ordered W0.25Mo1.75N3 (Cm, #8), (023) surface
functional: DFT-r2SCAN
specific surface energy: 2.40 J/m²

BaIrP (P213, #198), (100) surface
functional: r²SCAN+rVV10
specific surface energy: 1.24 J/m²

RhIrB2 (P-6m2, #187), (10-11) surface, alternate slab termination
functional: DFT-PBE
specific surface energy: 2.01 J/m²

HgCr2O7 (C2, #5), (111) surface, NSP calculation
functional: r²SCAN+rVV10
specific surface energy: 0.34 J/m²

La2ON (R-3m), (10-14) surface
functional: DFT-r2SCAN
specific surface energy: 0.85 J/m²

LiPb2Se6 (I4/mcm, #140), (001) surface
functional: r²SCAN+rVV10
specific surface energy: 0.35 J/m²

BaRhIrSb2 (I-4m2, #119), (001) surface, alternate slab termination
functional: r²SCAN+rVV10
specific surface energy: 0.78 J/m²

Ba2Ru (Fm-3m), (331) surface
functional: DFT-PBE
remark: perhaps lowered by a distortion
specific surface energy: 0.31 J/m²

YRu2Si2 (I4/mmm, #139), (001) surface
functional: DFT-r2SCAN
specific surface energy: 1.63 J/m²

Si2N3H (Cmc21), (111) surface
functional: r²SCAN+rVV10
specific surface energy: 2.28 J/m²

Lu2NiIr (Fm-3m, #225), (111) surface, alternative termination, non-spin-polarized
functional: DFT-r2SCAN
specific surface energy: 1.58 J/m²

B2 ScAg (Pm-3m, #221), (110) surface
functional: DFT-PBE
specific surface energy: 1.13 J/m²

Cs2NiCuAs2 (Pmc21, #26), (010) surface, alternate slab termination
functional: DFT-r2SCAN
specific surface energy: 0.23 J/m²

NiPtBe2 (Fm-3m, #225), (110) surface, NSP calculation
functional: DFT-PBE
specific surface energy: 1.94 J/m²

KRh2Ge2 (I4/mmm, #139), (001) surface, alternate slab termination
functional: DFT-r2SCAN
specific surface energy: 0.54 J/m²

gamma-Ge3N4 (Fd-3m), (111) surface
functional: r²SCAN+rVV10
specific surface energy: 2.99 J/m²